At the v2-sregTM level, orthorhombic TiNbFe3Pt3 (space group Pmmm, no. 47) (2/2 SL) (remark: doubtful) shows a DOS near E_F (about ±0.4 eV) of 0.581 states/eV per atom, a spin polarisation near the Fermi level of -64.80 % and a largest atomic spin magnetic moment of 2.548 Bohr magnetons.
At the r2SCAN level, cubic Sc3ZnN (space group Pm-3m, no. 221) shows a DOS near E_F (about ±0.4 eV) of 0.683 states/eV per atom.